[r²SCAN molecular dynamics] initially bare amorphous HfO2, then modified (added HBr: 7.5 per nm²), recoil ejection of Br from the surface, kick along the outward normal to the Br atom, which has no covalent bonds to the surface and lies 2.23 Å below the highest atom, 1.19 nm² cell at 0 K (remark: not checked against measurements; a learned potential made the glass): estimated outward translational energy of the desorbed Br atom after a recoil of 5.44 eV = 0.28 eV, estimated outward translational energy of the desorbed Br atom after a recoil of 7.377 eV = 2.18 eV
[r²SCAN molecular dynamics] β-Si3N4(0001) with 6.0 NH2 and 6.0 NH per nm², then modified (NH2 replaced by Br: 0.7 per nm²), recoil ejection of Br from the surface, primary knock-on atom Br, 0.28 Å deeper than the outermost atom, 1 Br–Si bond to the slab, directed along the normal toward vacuum, 1.50 nm² cell, 0 K (remark: not checked against measurements): estimated outward translational energy of the desorbed Br atom after a recoil of 6.397 eV = 0.62 eV